Simulation summary

crystal  space group  case  theory  result
LaMn12B6  C2/m  no spin  DFT (r2SCAN)  mass per unit volume 7.54 g/cm3; cohesive energy (E_coh) 4.16 eV/atom; Fermi-level density of states 1.267 per eV per atom
LiEuCdIn  F-43m  -  DFT (r2SCAN)  mass per unit volume 6.83 g/cm3; ΔE vs. competing phases 14 meV/atom; cohesive energy (E_coh) 2.22 eV/atom; Fermi-level density of states 0.37 per eV per atom